DFT results

r2SCAN+rVV10 gives Cu<sub>2</sub>SiTe<sub>3</sub> (space group Imm2, orthorhombic) a magnetic moment of 0.00 μB per atom.

r2SCAN, of the electrons alone, at long wavelengths predicts that O<sub>7</sub>V<sub>2</sub>Zr (space group R-3m, rhombohedral) has a refractive index of 1.882 and a birefringence of 0.026.